Calculated properties

| Crystal | Space group | System | Functional | Result |
|---|---|---|---|---|
| NbTe4 (niobium tetratelluride) | P4/mcc, tetragonal | - | GGA-PBE | Hill-averaged shear modulus G_H 19.75 GPa; VRH-averaged elastic modulus E 49.31 GPa; C11 70.21 GPa; C12 16.44 GPa; C13 9.55 GPa; C33 82.98 GPa |
| SnO (tin monoxide) | - | two-dimensional (2D) nanosheet, +2% uniaxial strain along the shortest lattice vector | GGA-PBE | calculated bandgap energy 2.92 eV |